Computed values

the splitting of a free OCH<sub>2</sub>CF<sub>3</sub> molecule into neutral CF<sub>3</sub>CH<sub>2</sub> and O fragments (parent molecule: 2,2,2-trifluoroethoxyl radical) was studied in ωB97M-V//ωB97X-D3(BJ) (remark: not checked against measurements), where its dissociation energy at 0 K equals 3.95 eV.